Calculated properties

With PBEsol, we obtain for CdIn₂SiP₄ [I4̄2m] (remark: doubtful) an average ε_∞ of 11.14 and an orientationally averaged refractive index in the long-wavelength limit of 3.337.

Calculations on CoNiTe₂O₂ [P4mm] (+2.4% biaxial strain in the (001) plane) with PBEsol yield a lowest optical-branch frequency at the BZ center (negative for an imaginary mode) of 42.75 cm^-1.